Simulation summary

formula, symmetry, system, functional, remark, result
PtRh3, Cmmm, -, DFT-PBEsol, -, formation energy -0.01 eV per atom
CaGe4O9, C2, "+1% biaxial strain in the (010) plane, other dimensions held", DFT-PBEsol, -, lowest optical phonon at the zone centre (negative if imaginary) 92.59 cm⁻¹; mean electronic relative permittivity 3.604; long-wavelength refractive index (mean over directions) 1.899
ordered MgHf0.5Ti0.5N2, P2/m, "+1.5% uniaxial strain along [001], other dimensions held", DFT-PBEsol, -, "energy relative to the unstrained cell 3.185 meV/atom; uniaxial stress, positive in tension 6.757 GPa"
Ca2PdSi, Amm2, -, LDA (VWN), -, density of states within about 0.2 eV of the Fermi level 0.612 states/eV per atom; mean Fermi velocity 3.966 10⁵ m/s
TlMgZnBO3Br2, R3, -, PBE0, without LO-TO splitting, highest zone-center phonon frequency 1282 cm⁻¹
Ti3Pt2Ga, P4/mmm, -, PET-OMat-S (machine-learned potential), -, volume 15.6 Å³ per atom
LaClBrI, R3m, -, DD-PBE0, -, theoretical smallest direct gap 4.645 eV
Ag3SO4F, P-43m, -, HISS, -, bulk modulus 64 GPa
AgYTe2, R3m, -, r2SCAN+rVV10, -, volume 35.4 Å³ per atom
B2AsP, P3m1, 1 + 1 superlattice, DFT-r2SCAN, -, mean lattice thermal conductivity at 300 K 342.8 W/(m K); lattice thermal conductivity across the c axis at 300 K 402.3 W/(m K); lattice thermal conductivity along the c axis at 300 K 223.7 W/(m K); mean lattice thermal conductivity at 300 K with a single isotope of each element 363.9 W/(m K)
orthorhombic copper germanate, -, "-1.5% uniaxial strain along [010], other dimensions held", rVV10, not the ground state, net magnetic moment 0.20 μB per atom
ordered AlAs0.8Sb0.2, I-4m2, +0.5% uniaxial strain along [001], PET-OMat-S+D3(BJ) (machine-learned potential), -, "energy relative to the unstrained cell 0.115 meV/atom; uniaxial stress, positive in tension 0.318 GPa"
CaPd2PSi, I4mm, -, r2SCAN-L, -, volume 17.1 Å³ per atom
Ga2SbS4, I4/m, -, DFT-r2SCAN, -, lattice constant a 7.410 Å; lattice constant c 6.092 Å; density 3.867 g/cm³; mean distance to the nearest neighbour 2.363 Å
ordered Sc0.5In0.5N, Pmmn, -3% uniaxial strain along [001], mBJ, -, theoretical smallest direct gap 3.170 eV
LiIn2AsTe2, I-4m2, -, PET-OMAD-S (machine-learned potential), -, shear modulus (Hill average) 15.43 GPa; Young's modulus (Hill average) 40.17 GPa; elastic constant C11 64.12 GPa; elastic constant C12 15.13 GPa; elastic constant C13 25.72 GPa; elastic constant C33 44.29 GPa
CdInAlTe4, I-4, on the lattice of ZnInAlTe4, DFT-HSE06, -, theoretical band gap 1.93 eV
CdZn6S7, R3m, -, DFT-PBEsol, -, elastic constant C13 46.67 GPa; elastic constant C33 139.3 GPa; elastic constant C44 26.35 GPa; Poisson's ratio (Hill average) 0.319; longitudinal speed of sound in a polycrystal 5.183 km/s; transverse speed of sound in a polycrystal 2.670 km/s
PdPtNi2, P4/mmm, -, PBEsol+DMFT, -, largest lasting moment of a d shell in the paramagnet 0.440 μB; largest instantaneous moment of a d shell 1.065 μB; mass enhancement of the quasiparticles 1.977
AcZn2PN4, I-42m, +1.5% biaxial strain in the (100) plane, PET-MAD-S 1.6+D3(BJ) (machine-learned potential), -, volume 12.4 Å³ per atom
inverse Heusler Ti2CoSi, -, -, SevenNet-l3i5 (machine-learned potential), -, shear modulus (Hill average) 21.11 GPa; Young's modulus (Hill average) 60.30 GPa; elastic constant C11 149.5 GPa; elastic constant C12 135.4 GPa; elastic constant C44 42.17 GPa; Poisson's ratio (Hill average) 0.428
K2HfRuO6, Fm-3m, -, TM, doubtful, volume 12.7 Å³ per atom
ordered K2NaAs0.5P0.5, P-6m2, -, M08-HX, -, theoretical band gap 2.45 eV
HfPt, P4/nmm, -, AM05, -, density of states within about 0.4 eV of the Fermi level 0.805 states/eV per atom